DFT results

We ran r2SCAN shifted to the HSE06 gap on ordered Rb0.25K0.5Li0.25Pb [Cmcm, #63] and found that its long-wavelength refractive index is 3.99, its electronic contribution to the dielectric constant is 16.0, its real part of the complex refractive index at 589 nm is 4.04, its long-wavelength birefringence is 0.966, its birefringence Δn at 589 nm is 1.292 and its direct absorption edge (α = 1 μm⁻¹) is 0.73 eV.
When K4SnSb2F14 [P-1] is calculated with r2SCAN shifted to the HSE06 gap, the long-wavelength refractive index is 1.52, the electronic contribution to the dielectric constant is 2.31, the real part of the complex refractive index at 589 nm is 1.54, the long-wavelength birefringence is 0.043, the birefringence Δn at 589 nm is 0.046 and the ν_d is 51.
We ran r2SCAN+U shifted to the HSE06 gap on MgNiF6 [R-3, #148] and found that its long-wavelength refractive index is 1.74, its electronic contribution to the dielectric constant is 3.03, its real part of the complex refractive index at 589 nm is 1.80, its long-wavelength birefringence is 0.017, its birefringence Δn at 589 nm is 0.022 and its ν_d is 17.
When Rb2PbMgF6 [Fm-3m, #225] is calculated with r2SCAN shifted to the HSE06 gap + SOC, the long-wavelength refractive index is 1.57, the electronic contribution to the dielectric constant is 2.46, the real part of the complex refractive index at 589 nm is 1.59, the ν_d is 45, the direct absorption edge (α = 1 μm⁻¹) is 6.07 eV and the theoretical absorption threshold measured from the band-gap energy is 0.28 eV.
When ZnVO(SeO3)2 [P21/c, #14] is calculated with r2SCAN+U shifted to the HSE06 gap, the long-wavelength refractive index is 1.88, the electronic contribution to the dielectric constant is 3.54, the real part of the complex refractive index at 589 nm is 1.92, the long-wavelength birefringence is 0.077, the birefringence Δn at 589 nm is 0.083 and the ν_d is 34.
When InTaCl6 [R-3m, #166] is calculated with r2SCAN+rVV10 shifted to the HSE06 gap, the long-wavelength refractive index is 2.12, the electronic contribution to the dielectric constant is 4.50, the real part of the complex refractive index at 589 nm is 2.25, the long-wavelength birefringence is 0.063, the birefringence Δn at 589 nm is 0.091 and the ν_d is 10.
We ran r2SCAN+rVV10 shifted to the HSE06 gap on C15H18BrNO4S [P21, #4] and found that its long-wavelength refractive index is 1.69, its electronic contribution to the dielectric constant is 2.86, its real part of the complex refractive index at 589 nm is 1.72, its long-wavelength birefringence is 0.105, its birefringence Δn at 589 nm is 0.119 and its ν_d is 34.
We ran r2SCAN+rVV10 shifted to the HSE06 gap on ZrS2IBr [P-1, #2] and found that its long-wavelength refractive index is 2.37, its electronic contribution to the dielectric constant is 5.60, its real part of the complex refractive index at 589 nm is 2.57, its long-wavelength birefringence is 0.130, its birefringence Δn at 589 nm is 0.174 and its direct absorption edge (α = 1 μm⁻¹) is 2.30 eV.
We ran r2SCAN shifted to the HSE06 gap on Ho2Si4CN6 [P21/c, #14] and found that its long-wavelength refractive index is 2.22, its electronic contribution to the dielectric constant is 4.92, its real part of the complex refractive index at 589 nm is 2.27, its long-wavelength birefringence is 0.023, its birefringence Δn at 589 nm is 0.024 and its ν_d is 32.
We ran r2SCAN+rVV10 shifted to the HSE06 gap on Li3CeSc2Te6 [C2/m, #12] and found that its long-wavelength refractive index is 2.75, its electronic contribution to the dielectric constant is 7.59, its real part of the complex refractive index at 589 nm is 3.08, its long-wavelength birefringence is 0.159, its birefringence Δn at 589 nm is 0.272 and its direct absorption edge (α = 1 μm⁻¹) is 2.65 eV.
We ran r2SCAN+rVV10 shifted to the HSE06 gap on K2Li2TeSe [P4mm] and found that its long-wavelength refractive index is 2.05, its electronic contribution to the dielectric constant is 4.19, its real part of the complex refractive index at 589 nm is 2.15, its long-wavelength birefringence is 0.013, its birefringence Δn at 589 nm is 0.017 and its ν_d is 14.
We ran r2SCAN+U shifted to the HSE06 gap on MnRhVO6 [P-31c, #163] and found that its long-wavelength refractive index is 3.48, its electronic contribution to the dielectric constant is 12.1, its real part of the complex refractive index at 589 nm is 4.90, its long-wavelength birefringence is 0.113, its birefringence Δn at 589 nm is 0.500 and its direct absorption edge (α = 1 μm⁻¹) is 1.80 eV.
When CsKPdBr4 [Pmmm] is calculated with r2SCAN+rVV10 shifted to the HSE06 gap, the long-wavelength refractive index is 1.80, the electronic contribution to the dielectric constant is 3.23, the real part of the complex refractive index at 589 nm is 1.86, the long-wavelength birefringence is 0.250, the birefringence Δn at 589 nm is 0.313 and the direct absorption edge (α = 1 μm⁻¹) is 3.56 eV.
When Sr2PdTiO6 [Fm-3m, #225] is calculated with r2SCAN shifted to the HSE06 gap, the long-wavelength refractive index is 2.47, the electronic contribution to the dielectric constant is 6.09, the real part of the complex refractive index at 589 nm is 2.67, the direct absorption edge (α = 1 μm⁻¹) is 2.55 eV, the theoretical absorption threshold measured from the band-gap energy is 0.15 eV and the direct absorption edge (α = 10 μm⁻¹) is 3.17 eV.
When KAuH3 [I4/mmm, #139] is calculated with r2SCAN shifted to the HSE06 gap, the long-wavelength refractive index is 2.41, the electronic contribution to the dielectric constant is 5.80, the real part of the complex refractive index at 589 nm is 2.79, the long-wavelength birefringence is 0.378, the birefringence Δn at 589 nm is 0.708 and the direct absorption edge (α = 1 μm⁻¹) is 2.50 eV.
We ran r2SCAN+rVV10 shifted to the HSE06 gap on Ag3InTiS4 [P-43m, #215] and found that its long-wavelength refractive index is 2.59, its electronic contribution to the dielectric constant is 6.69, its real part of the complex refractive index at 589 nm is 2.88, its direct absorption edge (α = 1 μm⁻¹) is 2.81 eV, its theoretical absorption threshold measured from the band-gap energy is 0.39 eV and its direct absorption edge (α = 10 μm⁻¹) is 3.00 eV.
We ran r2SCAN shifted to the HSE06 gap on Zn3MnSe4 [P-43m, #215] and found that its long-wavelength refractive index is 2.45, its electronic contribution to the dielectric constant is 5.98, its real part of the complex refractive index at 589 nm is 2.62, its direct absorption edge (α = 1 μm⁻¹) is 2.46 eV, its theoretical absorption threshold measured from the band-gap energy is 0.05 eV and its direct absorption edge (α = 10 μm⁻¹) is 3.45 eV.
We ran r2SCAN+U shifted to the HSE06 gap on K2FeNpO6 [Fm-3m, #225] and found that its long-wavelength refractive index is 2.27, its electronic contribution to the dielectric constant is 5.16, its real part of the complex refractive index at 589 nm is 2.41, its direct absorption edge (α = 1 μm⁻¹) is 3.15 eV, its theoretical absorption threshold measured from the band-gap energy is 0.72 eV and its direct absorption edge (α = 10 μm⁻¹) is 3.57 eV.
When CsCoRuCl6 [C2, #5] is calculated with r2SCAN+U+rVV10 shifted to the HSE06 gap, the long-wavelength refractive index is 1.81, the electronic contribution to the dielectric constant is 3.29, the real part of the complex refractive index at 589 nm is 1.90, the long-wavelength birefringence is 0.067, the birefringence Δn at 589 nm is 0.119 and the direct absorption edge (α = 1 μm⁻¹) is 2.24 eV.
When C7H6N6O2 [P-1, #2] is calculated with r2SCAN+rVV10 shifted to the HSE06 gap, the long-wavelength refractive index is 1.84, the electronic contribution to the dielectric constant is 3.39, the real part of the complex refractive index at 589 nm is 1.92, the long-wavelength birefringence is 0.526, the birefringence Δn at 589 nm is 0.652 and the ν_d is 11.
We ran r2SCAN+U shifted to the HSE06 gap on BaWF6 [C2/m, #12] and found that its long-wavelength refractive index is 1.60, its electronic contribution to the dielectric constant is 2.55, its real part of the complex refractive index at 589 nm is 1.62, its long-wavelength birefringence is 0.051, its birefringence Δn at 589 nm is 0.058 and its direct absorption edge (α = 1 μm⁻¹) is 5.54 eV.
We ran r2SCAN+rVV10 shifted to the HSE06 gap on TlSrAsS4 [P21/m, #11] and found that its long-wavelength refractive index is 2.35, its electronic contribution to the dielectric constant is 5.54, its real part of the complex refractive index at 589 nm is 2.49, its long-wavelength birefringence is 0.081, its birefringence Δn at 589 nm is 0.104 and its direct absorption edge (α = 1 μm⁻¹) is 3.10 eV.
When Li2CeNiO4 [I-4m2, #119] is calculated with r2SCAN+U shifted to the HSE06 gap, the long-wavelength refractive index is 2.06, the electronic contribution to the dielectric constant is 4.26, the real part of the complex refractive index at 589 nm is 2.12, the long-wavelength birefringence is 0.027, the birefringence Δn at 589 nm is 0.025 and the ν_d is 24.
When CsAgThS3 [Cmcm, #63] is calculated with r2SCAN+rVV10 shifted to the HSE06 gap, the long-wavelength refractive index is 2.29, the electronic contribution to the dielectric constant is 5.24, the real part of the complex refractive index at 589 nm is 2.41, the long-wavelength birefringence is 0.168, the birefringence Δn at 589 nm is 0.209 and the ν_d is 14.
When LaGdO2Cl2 [P4mm, #99] is calculated with r2SCAN shifted to the HSE06 gap, the long-wavelength refractive index is 1.97, the electronic contribution to the dielectric constant is 3.89, the real part of the complex refractive index at 589 nm is 2.00, the long-wavelength birefringence is 0.034, the birefringence Δn at 589 nm is 0.036 and the ν_d is 45.
When Rh2SeSCl2 [Cm, #8] is calculated with r2SCAN+rVV10 shifted to the HSE06 gap, the long-wavelength refractive index is 2.90, the electronic contribution to the dielectric constant is 8.41, the real part of the complex refractive index at 589 nm is 3.36, the long-wavelength birefringence is 0.480, the birefringence Δn at 589 nm is 0.589 and the direct absorption edge (α = 1 μm⁻¹) is 2.25 eV.
When C6H12ClCuNO5 [Cc] is calculated with r2SCAN+rVV10 shifted to the HSE06 gap, the long-wavelength refractive index is 1.64, the electronic contribution to the dielectric constant is 2.69, the real part of the complex refractive index at 589 nm is 1.66, the long-wavelength birefringence is 0.039, the birefringence Δn at 589 nm is 0.044 and the ν_d is 46.
When Na2C2O4N8·3H2O [C2, #5] is calculated with r2SCAN shifted to the HSE06 gap, the long-wavelength refractive index is 1.77, the electronic contribution to the dielectric constant is 3.12, the real part of the complex refractive index at 589 nm is 1.86, the long-wavelength birefringence is 0.671, the birefringence Δn at 589 nm is 0.823 and the ν_d is 9.1.
When CsTlTiBr6 [P312] is calculated with r2SCAN+rVV10 shifted to the HSE06 gap, the long-wavelength refractive index is 2.03, the electronic contribution to the dielectric constant is 4.14, the real part of the complex refractive index at 589 nm is 2.41, the long-wavelength birefringence is 0.162, the birefringence Δn at 589 nm is 0.486 and the direct absorption edge (α = 1 μm⁻¹) is 2.43 eV.
When C11H13NO3S [P-1, #2] is calculated with r2SCAN+rVV10 shifted to the HSE06 gap, the long-wavelength refractive index is 1.76, the electronic contribution to the dielectric constant is 3.11, the real part of the complex refractive index at 589 nm is 1.81, the long-wavelength birefringence is 0.291, the birefringence Δn at 589 nm is 0.352 and the ν_d is 18.
When NiH2F6 [C2/c, #15] is calculated with r2SCAN+U shifted to the HSE06 gap, the long-wavelength refractive index is 1.42, the electronic contribution to the dielectric constant is 2.01, the real part of the complex refractive index at 589 nm is 1.43, the long-wavelength birefringence is 0.122, the birefringence Δn at 589 nm is 0.127 and the ν_d is 76.
We ran r2SCAN+rVV10 shifted to the HSE06 gap on C20H20N2O8Zn [P-1, #2] and found that its long-wavelength refractive index is 1.79, its electronic contribution to the dielectric constant is 3.20, its real part of the complex refractive index at 589 nm is 1.84, its long-wavelength birefringence is 0.272, its birefringence Δn at 589 nm is 0.315 and its direct absorption edge (α = 1 μm⁻¹) is 3.70 eV.